Simulation summary

| Compound | Space group | Method | Remark | Largest spin moment on one atom [μB] |
|---|---|---|---|---|
| Cs2InCrI6 | Fm-3m | HISS | not the ground state | 3.365 |